Calculated properties

GaPSe4 [#82] | r2SCAN+rVV10 | phonon free energy F_ph(50 K): 33 meV atom⁻¹ | phonon free energy F_ph(100 K): 28 meV atom⁻¹ | phonon free energy F_ph(200 K): 7 meV atom⁻¹ | phonon free energy F_ph(298 K): -24 meV atom⁻¹ | phonon free energy F_ph(600 K): -163 meV atom⁻¹ | phonon free energy F_ph(1000 K): -406 meV atom⁻¹